First-principles data

Crystal  System  Method  Remark  Result
a-In–Ga–Zn–O with cation ratio In:Ga:Zn = 1:3:6  O atom (bonded to 1 Ga and 3 Zn at 1.92 to 2.05 Å), defect-free, quenched sample 1  LAK on r2SCAN geometries  such values missed their lab check; a learned potential made the glass; the sign means little, as η is near 1  C_Q(¹⁷O) 1.73 MHz
InGaZnO4 (amorphous, quench rate = 270 K/ps)  O atom (bonded to 1 In, 1 Ga and 1 Zn at 1.80 to 2.06 Å), defect-free, quenched sample 1  HSE06 on r2SCAN geometries  such values missed their lab check; a learned potential made the glass  C_Q(¹⁷O) 5.31 MHz
amorphous In-Ga-Zn oxide (In:Ga:Zn = 5:1:3)  O atom (bonded to 2 In, 1 Ga and 1 Zn; 2.76 Å from the defect) at an O vacancy holding two H (charge 0; as two H on metals; the missing O was bonded to 3 In and 1 Ga; nearest metals Ga at 1.9 Å, In at 2.3 Å, In at 2.3 Å, In at 2.4 Å and In at 3.5 Å)  HSE06 on r2SCAN geometries  such values missed their lab check; a learned potential made the glass  C_Q(¹⁷O) 2.11 MHz
a-In–Ga–Zn–O with cation ratio In:Ga:Zn = 2:1:1  O atom (bonded to 1 In, 1 Ga and 1 Zn; 2.04 Å from the defect) at interstitial H (charge -1; as a hydroxyl; nearest metals In at 2.5 Å, In at 2.7 Å, Zn at 2.7 Å, In at 2.8 Å and Ga at 3.0 Å)  LAK on r2SCAN geometries  such values missed their lab check; a learned potential made the glass; metals trap two of the electrons, and in HSE06 such forms are almost never as stable as charge +1; includes a lasting rearrangement of the glass  C_Q(¹⁷O) 3.77 MHz
a-In–Ga–Zn–O with cation ratio In:Ga:Zn = 1:3:2  O atom (bonded to 2 In and 1 Ga; 3.17 Å from the defect) at interstitial H (charge +1; as a hydroxyl; nearest metals Zn at 2.5 Å, In at 2.7 Å, Zn at 2.8 Å, Ga at 3.0 Å and Zn at 3.0 Å)  r²SCAN  such values missed their lab check; a learned potential made the glass  C_Q(¹⁷O) 4.13 MHz; EFG asymmetry parameter η 0.44
a-In–Ga–Zn–O with cation ratio In:Ga:Zn = 3:1:2  O atom (bonded to 3 In; to 4 In without the defect; 3.62 Å from the defect) at an O vacancy (charge 0; the missing O was bonded to 3 In; nearest metals In at 1.8 Å, In at 1.8 Å, In at 2.1 Å, Ga at 3.6 Å and Zn at 3.7 Å)  HSE06 on r2SCAN geometries  such values missed their lab check; a learned potential made the glass  C_Q(¹⁷O) 3.22 MHz
amorphous gallium zinc oxide with an atomic Ga:Zn ratio of 2:1  O atom (bonded to 2 Ga and 1 Zn; 2.68 Å from the defect) at an O vacancy (charge +2; the missing O was bonded to 3 Ga; nearest metals Ga at 2.4 Å, Ga at 2.5 Å, Ga at 2.6 Å, Ga at 2.8 Å and Zn at 3.0 Å)  HSE06 on r2SCAN geometries  such values missed their lab check; a learned potential made the glass; includes a lasting rearrangement of the glass  C_Q(¹⁷O) 5.74 MHz
amorphous In-Zn oxide (In:Zn = 1:3)  O atom (bonded to 1 In and 3 Zn at 1.99 to 2.07 Å), defect-free, quenched sample 1  r²SCAN  such values missed their lab check; a learned potential made the glass  C_Q(¹⁷O) -2.86 MHz; EFG asymmetry parameter η 0.25
a-In–Ga–Zn–O with cation ratio In:Ga:Zn = 10:1:1  O atom (bonded to 4 In at 2.14 to 2.34 Å), defect-free, quenched sample 3  HSE06 on r2SCAN geometries  such values missed their lab check; a learned potential made the glass  C_Q(¹⁷O) 1.91 MHz
amorphous In-Ga-Zn oxide (In:Ga:Zn = 2:1:2)  O atom (bonded to 1 In, 1 Ga and 2 Zn; 2.77 Å from the defect) at an O vacancy holding one H (charge +1; as H on metal; the missing O was bonded to 1 In, 1 Ga and 1 Zn; nearest metals Ga at 1.6 Å, Zn at 2.0 Å, In at 2.4 Å, Zn at 3.5 Å and Zn at 3.7 Å)  r²SCAN  such values missed their lab check; a learned potential made the glass  C_Q(¹⁷O) 1.88 MHz; EFG asymmetry parameter η 0.60
a-In–Ga–Zn–O with cation ratio In:Ga:Zn = 4:2:3  O atom (bonded to 2 In and 1 Ga at 1.87 to 2.16 Å), defect-free, quenched sample 6  r²SCAN  such values missed their lab check; a learned potential made the glass  C_Q(¹⁷O) 4.57 MHz; EFG asymmetry parameter η 0.43
a-In–Ga–Zn–O with cation ratio In:Ga:Zn = 3:2:1  O atom (bonded to 2 In and 1 Ga at 1.83 to 2.19 Å), defect-free, quenched sample 1  r²SCAN  such values missed their lab check; a learned potential made the glass  C_Q(¹⁷O) 3.50 MHz; EFG asymmetry parameter η 0.80
a-In–Ga–Zn–O with cation ratio In:Ga:Zn = 5:1:6  O atom (bonded to 2 In and 2 Zn; 3.66 Å from the defect) at an O vacancy holding one H (charge +1; as H on metal; the missing O was bonded to 2 In and 2 Zn; nearest metals Zn at 2.0 Å, In at 2.3 Å, Zn at 2.4 Å, In at 2.5 Å and Zn at 2.9 Å)  r²SCAN  such values missed their lab check; a learned potential made the glass  C_Q(¹⁷O) 1.64 MHz; EFG asymmetry parameter η 0.74
a-In–Ga–Zn–O with cation ratio In:Ga:Zn = 4:1:1  O atom (bonded to 4 In at 2.06 to 2.28 Å), defect-free, quenched sample 2  LAK on r2SCAN geometries  such values missed their lab check; a learned potential made the glass; the sign means little, as η is near 1  C_Q(¹⁷O) 2.38 MHz
a-In–Ga–Zn–O with cation ratio In:Ga:Zn = 1:1:2  O atom (bonded to 2 In, 1 Ga and 1 Zn at 2.00 to 2.28 Å), defect-free, quenched sample 6  r²SCAN  such values missed their lab check; a learned potential made the glass  C_Q(¹⁷O) 2.35 MHz; EFG asymmetry parameter η 0.29
amorphous In-Zn oxide (In:Zn = 1:2)  O atom (bonded to 4 Zn at 1.92 to 2.03 Å), defect-free, quenched sample 2  r²SCAN  such values missed their lab check; a learned potential made the glass  C_Q(¹⁷O) 1.38 MHz; EFG asymmetry parameter η 0.28